Computed values

Q: What does r2SCAN+U give for Bi2AlCrO6 (R3)?
A: The vibrational free energy at 50 K is 63 meV atom⁻¹, the vibrational free energy at 100 K is 61 meV atom⁻¹, the vibrational free energy at 200 K is 51 meV atom⁻¹, the vibrational free energy at 298 K is 33 meV atom⁻¹, the vibrational free energy at 600 K is -57 meV atom⁻¹ and the vibrational free energy at 1000 K is -233 meV atom⁻¹.

Q: What does r2SCAN+rVV10 give for PbSbF7 (P-1)?
A: The √⟨u_a²⟩ of F at 298 K is 0.127 Å, the rms displacement u_rms of F along [010] at T = 298 K is 0.131 Å and the F c-axis RMS displacement at 298 K is 0.142 Å.

Task: estimate the r2SCAN+rVV10 result for Te2Se (P63mc).
Answer: phonon cutoff frequency 204 cm-1, average phonon frequency 97 cm-1, Debye temperature from the mean lattice vibrational frequency 187 K, widest phononic band gap 0 cm-1, vibrational zero-point energy 18.1 meV atom⁻¹ and constant-volume specific heat capacity at 298 K 0.219 J/(g K)

Task: estimate the r2SCAN + spin-orbit coupling result for electrons in In2O(PO4) (P-1).
Answer: max. power factor/τ (T = 300 K) 5.7 ×10¹⁰ W/(m K² s), max. power factor/τ (T = 600 K) 16 ×10¹⁰ W/(m K² s) and max. power factor/τ (T = 900 K) 26 ×10¹⁰ W/(m K² s)

Q: What does DFT (r2SCAN) give for the magnesium hafnium oxide Mg₆HfO₈ (Fm3̄m, No. 225)?
A: The average volume per atom is 10.5 Å3/atom.

Task: estimate the r2SCAN+rVV10 and r2SCAN result for B2 barium monotelluride.
Answer: effective LO phonon energy ħω_LO 17 meV

Task: estimate the DFT (r2SCAN) result for LiBa₄CuO₁₀C₂ (I4̄2m, No. 121) (remark: without LO-TO splitting).
Answer: highest-frequency Γ mode without LO–TO splitting 1457 cm-1

Q: What does DFT (r2SCAN) give for the magnesium zinc fluoride MgZn₂F₆ (P3̄1m, No. 162) (at 300 kelvin)?
A: The κ_L ∥ a (within one 100 nm grain) is 4.6 W/(m·K), the κ_L along b in a single 100 nm grain is 4.6 W/(m·K) and the single-grain lattice thermal conductivity κ_l (c axis, 100 nm grain) is 4.5 W/(m·K).

Task: estimate the DFT (r2SCAN) result for the bismuth scandium oxide BiScO₄ (P2/c, No. 13) (at 300 kelvin).
Answer: phononic part of the thermal conductivity for heat flow along the crystallographic a axis 12 W/(m·K), lattice thermal conductivity κ_l in the b direction 10 W/(m·K) and lattice thermal conductivity along [001] 12 W/(m·K)

Q: What does r2SCAN+rVV10 give for La₄N₂Se₃ (C2/c, No. 15) (at 300 kelvin)?
A: The ω at 50% κ_ph accumulation (100 nm grains) is 55 cm-1 and the ω at 90% κ_ph accumulation (100 nm grains) is 160 cm-1.

Q: What does r2SCAN+rVV10 give for Y2Ag2Te3Se (Cm)?
A: The 1D u_rms(Ag) at 0 K is 0.054 Å, the 1D u_rms(Y) at 0 K is 0.043 Å, the 1D u_rms(Te) at 0 K is 0.040 Å and the 1D u_rms(Se) at 0 K is 0.045 Å.

Task: estimate the r2SCAN + spin-orbit coupling result for holes in G-type lanthanum pyrosilicate (remark: The holes are so heavy that they may hop rather than move in bands, which the calculation assumes).
Answer: thermoelectric power (TEP) at 300 K with doping of 1e+18 per cubic centimetre 748 μV/K, thermoelectric power (TEP) at 300 K with doping of 1e+19 per cubic centimetre 549 μV/K, thermoelectric power (TEP) at 300 K with doping of 1e+20 per cubic centimetre 351 μV/K and thermoelectric power (TEP) at 300 K with doping of 1e+21 per cubic centimetre 149 μV/K